With LDA, we obtain for a sheet of Al₂GeI₂ a density of states N(E) averaged over approximately E_F ± 0.4 eV of 0.239 states/eV per atom.